When the (10-10) 2H-Si surface (d_slab = 10.0 Å, hydrogen termination) is calculated with DFT-PBEsol, the ionization energy is 4.54 eV. When the (11-20) surface of Pb4CdSTe4 [R3m] (4.4 Å film) is calculated with DFT-r2SCAN, the ionization energy is 5.04 eV.